Simulation summary

formula  symmetry  system  functional  remark  result
tetragonal VPt2Ge  #139  -  PBEsol+SOC  not the ground state  net spin moment 0.30 μB per atom
monoclinic Si2H7NS  #9  +1.5% biaxial strain in the (001) plane  r2SCAN+rVV10  -  effective mass of electrons 0.64 m_e
triclinic C4H5BrN2O  #2  -3% biaxial strain in the (001) plane  HSE06+D3  -  computed energy band gap 5.09 eV
tetragonal ZrAgGe  #129  -  N12  -  heat of formation -0.57 eV/atom